Computed values

formula  space group  case  functional  remark  result
tetragonal dititanium nitride  P4₂/mnm, #136  He trapped at a vacancy of N, He next to 4 Ti  DFT (r2SCAN)  not checked against measurements  interstitial He–vacancy binding energy without zero-point correction (positive = attractive) 0.40 eV; E_b of interstitial He to the vacancy (with ZPE, E_b > 0 for attraction) 0.39 eV
hydroxylated wurtzite ZnO(0001), with 5.6 bridging OH per nm²  -  C atom (in C5H14NOSn; bonded to 3 H and C; one of 2 alike) of the adsorbed product of the step O-Sn(iPr)(NMe2)2* + H2O → O-Sn(iPr)(NMe2)(OH)* + HNMe2 (earlier: Sn(iPr)(NMe2)3 binds at O-H and loses NMe2 as HNMe2), coverage 0.92 per nm²  r²SCAN on r²SCAN+rVV10 geometries  the slab has an unscreened polarization field; the product may have lower forms  ground-state QTAIM charge of C -0.03 e; Bader charge on C in the core-hole state, including the charge of the hole -1.10 e; number of electrons gained by the adsorbate on core-hole formation from Bader analysis, which overestimates the charge transfer 0.17; CLS_max − CLS_min for C 1s over like atoms (initial state) 0.09 eV
cubic gallium arsenide  -  B_Ga-Mg_Ga associate, charge -1, Cs symmetry  HSE06 at r²SCAN's lattice  -  mean bond length d_B–As from the defect B to its 4 nearest As atoms (64-atom host supercell, 1×1×1 k-mesh) 2.159 angstrom; mean bond length d_Mg–As from the defect Mg to its 4 nearest As atoms (64-atom host supercell, 1×1×1 k-mesh) 2.545 angstrom
amorphous In-Ga oxide (In:Ga = 3:1)  -  H atom (neighbours In at 1.86 Å (which has 5 O), In at 1.91 Å (4 O); nearest O at 2.37 and 2.58 Å) at an O vacancy holding one H (charge +1; as H on metal; the missing O was bonded to 3 In and 1 Ga; nearest metals In at 2.0 Å, In at 2.1 Å, Ga at 2.1 Å, In at 2.7 Å and Ga at 3.7 Å)  DFT (r2SCAN)  such values missed their lab check, which had only other elements; a learned potential made the glass  electric quadrupole coupling constant C_Q of the ²H nucleus 0.039 MHz; EFG asymmetry parameter η 0.76
CHCHCHCHC* decomposition to CHCHC* and C₂H₂* over the Si-terminated (210) facet of HfSi (lattice parameters ordered b < c < a)  -  -  r²SCAN+rVV10//rev-vdW-DF2  the same calculation in rev-vdW-DF2 missed its lab check; a much lower path may exist  forward barrier E_a,fwd, referenced to the adsorbed reactant 1.69 eV
bare, unpassivated (100) TiN  -  surface Ti atom (bonded to 5 N, and to N of the adsorbate; level with the adsorbate-free surface's top heavy atom; one of 3 alike) beside the adsorbed product of the step W(NtBu)2(NMe2)2 → W(NtBu)2(NMe2)* + NMe2*, coverage 0.86 per nm²  RPBE ΔSCF on r²SCAN+rVV10 geometries  its lab check passed, but had no case like this; its calibration, in a metal, may not carry over; the product may have lower forms  BE(Ti 2p3/2) relative to the Fermi edge with single-line experimental calibration 454.94 eV
β-Si3N4(0001) with 6.0 OH and 6.0 NH per nm²  -  O atom (bonded to C and Al; accepting 2 H bonds from O) of intact adsorbed AlMe2(OiPr), coverage 0.67 per nm²  r²SCAN+rVV10  the surface is metastable, as it has a lower form  bonded O–C distance 1.45 angstrom; bonded O–Al distance 1.82 angstrom; length of the shortest hydrogen bond accepted from O (H to acceptor) 1.68 angstrom; height relative to the topmost heavy atom of the surface before adsorption 1.4 angstrom
the reaction SiH2Cl2* → SiH2Cl* + Cl* on Si-terminated MnP-type RhSi(011) (axes b < a < c) precovered with 4.4 PF3 per nm²  -  1.58 nm² cell  RPBE//rev-vdW-DF2  the reactant is unbound in this method, so this means little  forward barrier E_a,fwd, referenced to the adsorbed reactant 2.56 eV
wurtzite aluminum nitride  -  Mg_Al-Sc_Al associate, charge 0, spin 1/2, about Cs symmetry, nucleus: Mg with 4 N at 1.99 to 2.21 Å, part of the defect, 2.21 Å from the atom with the most spin  r²SCAN on HSE06 geometries  -  ²⁵Mg nuclear quadrupole coupling constant 19.3 MHz; spin-up minus spin-down electron count in the atom's Voronoi cell 0.018 electrons
OH-terminated α-cristobalite SiO₂(101) with 4.9 OH nm⁻² as single silanols  -  reaction Sn-O-H* + SiMe3(NMe2) → Sn-O-SiMe3* + HNMe2 (next cycle's ligand exchange; following O-H* + SnCl4 → O-SnCl3* + HCl and then O-SnCl3* + H2O → O-SnCl2(OH)* + HCl and then O-SnCl2(OH)* + H2O → O-SnCl(OH)2* + HCl and then O-SnCl(OH)2* + H2O → O-Sn(OH)3* + HCl; the grafted Sn is bonded to one O and one OH of the surface), 1.63 nm² cell  r²SCAN+rVV10  the reference surface relaxed to a lower form; the starting fragment isn't quite the equation's  net change over the step in the simulation cell's out-of-plane dipole (positive outwards, initial surface to final surface, any gas-phase product removed) -0.03 e Å
methylated silica glass (SiCOH) with equal numbers of methyl groups and Si atoms (simulation cell Si₂₂C₂₂O₃₃H₆₆)  -  one Kr atom, at one cell's lowest site, centred 2.84 Å from the nearest atom of the undisturbed glass, closest contact Kr to H 2.95 Å  PBE0-D3(BJ) on r²SCAN+rVV10 geometries  not checked against measurements; the glass is a bond-switching model  incorporation energy relative to the isolated gas species (negative if bound) -0.26 eV
hexagonal palladium silicide  P-62m, #189  Cr_Pd, the lowest of the inequivalent sites, rich limits set by the pure elements or spontaneous vacancies, ignoring other compounds  PBEsol on r²SCAN geometries  not checked against measurements  solution energy of Cr under Pd-rich conditions, relative to bulk Cr 1.55 eV; solution energy of Cr under Si-rich conditions, relative to bulk Cr 0.41 eV
HCOOH* → CHOH* + O* on Ru(0001) at a precoverage of 1.3 COD per nm²  -  1.59 nm² cell, cod: 1,5-cyclooctadiene  r²SCAN+rVV10//rev-vdW-DF2  the same calculation in rev-vdW-DF2 missed its lab check on clean surfaces' barriers; the clean surface's cell may differ in width  ΔE_TS relative to the clean surface (gas-phase reference for both) 0.22 eV
the reaction NiCp2* → Ni(Cp)* + (Cp)* on Ni/Si-terminated NiSi(111) precovered with 5.2 CH3 per nm²  -  1.54 nm² cell  RPBE//rev-vdW-DF2  a lower path, on which other bonds change too, may exist; DFT didn't follow the whole path; the saddle is mainly another motion than the bond's breaking; the clean surface's value is doubtful  ΔE_TS relative to the clean surface (gas-phase reference for both) 2.97 eV
amorphous In-Ga-Zn oxide (In:Ga:Zn = 3:1:1)  -  O atom (bonded to 4 In; 3.84 Å from the defect) at an O vacancy with one H 2.2 Å away (charge -1; as H on metal; the missing O was bonded to 2 In and 1 Zn; the metals nearest to the vacant site are In at 1.6 Å, Zn at 1.7 Å, In at 2.4 Å, Ga at 3.3 Å and In at 3.5 Å)  DFT (r2SCAN)  such values missed their lab check; a learned potential made the glass; it may ionize in a larger cell; metals trap two of the electrons, and in HSE06 such forms are almost never as stable as charge +1  ¹⁷O NMR quadrupolar coupling parameter C_Q -1.95 MHz; EFG asymmetry parameter η 0.58
amorphous InGaZnO4 with 6.9 OH per nm²  -  band of the antisymmetric Zn-O stretch of O bonded to Hf and two Zn (one mode per cell) at the reacting site before the step O-HfCl3* + H2O → O-HfCl2(OH)* + HCl (earlier: HfCl4 binds at O-H and loses Cl as HCl), 1.2 nm² cell  DFT (PBEsol)  not checked against measurements; one small patch, and a learned potential made the glass; other bonds also changed, which the equation doesn't show  IR intensity per cell with the field normal to the surface 3.9 km/mol
ferroelectric lithium niobate  R3c, #161  Br_O  hybrid DFT (HSE06)  -  d_NN(Br–O) at q = +7 1.64 angstrom; distance of the Br atom from the lattice site, charge +7 2.09 angstrom; d_NN(Br–O) at q = +5 1.70 angstrom; distance of the Br atom from the lattice site, charge +5 1.56 angstrom; d_NN(Br–Li) at q = +1 2.28 angstrom; distance of the Br atom from the lattice site, charge +1 0.38 angstrom
amorphous oxide with a metal composition of In:Ga:Zn = 2:1:3  -  O atom (neighbours Ga at 1.89 Å (which has 5 O), Zn at 2.02 Å (4 O), Zn at 2.06 Å (4 O), In at 2.20 Å (6 O)), defect-free, quenched sample 1, 1 eV broadening, energy scale calibrated to ZnO's measured peak  r²SCAN with a full core hole  not checked against measurements; a learned potential made the glass  O K-edge XAS peak cross-section (1st of 2 peaks) 1.12 Mb; O K-edge absorption cross section at the 2nd of 2 peaks 0.74 Mb
the gas-phase dissociative electron attachment e⁻ + Mo(CO)5(NMe3) → Mo(CO)5⁻ + NMe3  -  -  r²SCAN-D4//ωB97X-D3(BJ)  not checked against measurements  minimum energy thermochemically required for the reaction at 0 K -0.82 eV
Br⁻ binding to [Co(H₂O)₆]³⁺ in water to give [CoBr(H₂O)₅]²⁺ and H₂O  -  -  LC-ωPBE-D3(BJ)/SMD//B3LYP-D4 with no outer waters  the same calculation in ωB97M-V/SMD missed its lab check; the method's mean absolute error on like measurements is 10.4 log units; a species may have a lower form  log stability constant (log₁₀ K) at 25 °C 12.8
Nb monomer on Zr(0001)  -  -  DFT (PBEsol)  the same calculation in r2SCAN+rVV10 missed its lab check on barriers  hopping diffusion barrier E_hop along the lowest-barrier direction 0.177 eV
reaction Al(C2H5)2(Cp)* → Al(C2H5)(Cp)* + C2H5* on Al-terminated NiAl(100)  -  -  rev-vdW-DF2  this method missed its lab check; an adsorbate's ring lies on the surface, and has nearly left its metal  forward barrier E_a,fwd, referenced to the adsorbed reactant 0.43 eV
reaction SiH₂I₂* → SiH₂I* + I* on Si-terminated IrSi(011) (axes b < a < c) precovered with 7.6 Si per nm²  -  1.57 nm² cell  rev-vdW-DF2  this method missed its lab check on clean surfaces' barriers; DFT didn't follow the whole path  forward barrier E_a,fwd, referenced to the adsorbed reactant 0.09 eV; transition-state energy relative to the gas-phase reactant -0.52 eV
amorphous indium tin zinc oxide (In:Sn:Zn = 4:1:1 in atomic ratio) with interstitial hydrogen  -  charge -1, with H bonded to In at 1.86 Å, In at 2.03 Å, and 2.56 Å from the nearest O  DFT (r2SCAN)  a learned potential made the glass; this method's wavenumbers just missed their lab check  frequency of the highest harmonic H mode 1380 cm^-1; Bader charge of the hydrogen atom -0.45 e